| compound | symmetry | functional | result |
|---|---|---|---|
| Ni$_{9}$CoSb$_{2}$ | P4/mmm | r2SCAN | Co local moment 2.11 μ_B |
| α-gadolinium metaborate | - | r2SCAN | Gd local moment 6.88 μ_B |